## CsLiO₅Si₂ [P2₁]
r²SCAN + SOC results
valence spin splitting: 5 meV
conduction spin splitting: 0.00 meV

## BrHKORb [P2₁/m]
r²SCAN + SOC results
valence spin splitting: 0.00 meV
valence spin splitting coefficient α: 0.00 eV Å
conduction spin splitting: 0.00 meV
conduction spin splitting coefficient α: 0.00 eV Å

## AlAuTe₂ [P1]
r²SCAN + SOC results
valence spin splitting: 7 meV
valence spin splitting coefficient α: 0.31 eV Å
conduction spin splitting: 24 meV
conduction spin splitting coefficient α: 0.40 eV Å

## Ce₂P₆Sr₃Th [C2/m]
r²SCAN + SOC results
valence spin splitting: 0.00 meV
valence spin splitting coefficient α: 0.00 eV Å
conduction spin splitting: 0.00 meV
conduction spin splitting coefficient α: 0.00 eV Å

## Na₂O₆PtSe₂ [C2/m]
r²SCAN + SOC results
valence spin splitting: 0.00 meV
valence spin splitting coefficient α: 0.00 eV Å
conduction spin splitting: 0.00 meV
conduction spin splitting coefficient α: 0.00 eV Å

## Cd₂P₂O₇·2H₂O [P1̄]
r²SCAN + SOC results
valence spin splitting: 0.00 meV
valence spin splitting coefficient α: 0.00 eV Å
conduction spin splitting: 0.00 meV
conduction spin splitting coefficient α: 0.00 eV Å

## β-K2SO4-type dipotassium selenate
r²SCAN + SOC results
valence spin splitting: 0.00 meV
valence spin splitting coefficient α: 0.00 eV Å
conduction spin splitting: 0.00 meV
conduction spin splitting coefficient α: 0.00 eV Å

## Fr2KLaBr6 [Fm-3m]
r²SCAN + SOC results
valence spin splitting: 0.00 meV
valence spin splitting coefficient α: 0.00 eV Å
conduction spin splitting: 0.00 meV
conduction spin splitting coefficient α: 0.00 eV Å

## CuLaSTe [P2₁/c]
r²SCAN + SOC results
valence spin splitting: 0.00 meV
valence spin splitting coefficient α: 0.00 eV Å
conduction spin splitting: 0.00 meV
conduction spin splitting coefficient α: 0.00 eV Å

## AgBr₃LiRb [P2₁/m]
r²SCAN + SOC results
valence spin splitting: 0.00 meV
valence spin splitting coefficient α: 0.00 eV Å
conduction spin splitting: 0.00 meV
conduction spin splitting coefficient α: 0.00 eV Å

## AgRhS2 [R-3m]
r²SCAN + SOC results
valence spin splitting: 0.00 meV
valence spin splitting coefficient α: 0.00 eV Å
conduction spin splitting: 0.00 meV
conduction spin splitting coefficient α: 0.00 eV Å

## Tl2GeIBr3 [I4mm]
r²SCAN + SOC results
valence spin splitting: 0.00 meV
valence spin splitting coefficient α: 0.07 eV Å
conduction spin splitting: 0.00 meV
conduction spin splitting coefficient α: 0.06 eV Å

## AsCa₂K₂P [P4mm]
r²SCAN + SOC results
valence spin splitting: 0.00 meV
valence spin splitting coefficient α: 0.07 eV Å
conduction spin splitting: 0.00 meV

## BrCaCl₂Rb [P4/mmm]
r²SCAN + SOC results
valence spin splitting: 0.00 meV
valence spin splitting coefficient α: 0.00 eV Å
conduction spin splitting: 0.00 meV
conduction spin splitting coefficient α: 0.00 eV Å

## Fr₂GaNaP₂ [Ibam]
r²SCAN + SOC results
valence spin splitting: 0.00 meV
valence spin splitting coefficient α: 0.00 eV Å
conduction spin splitting: 0.00 meV
conduction spin splitting coefficient α: 0.00 eV Å

## LaRbS₄Ti [P2₁/m]
r²SCAN + SOC results
valence spin splitting: 0.00 meV
valence spin splitting coefficient α: 0.00 eV Å
conduction spin splitting: 0.00 meV
conduction spin splitting coefficient α: 0.00 eV Å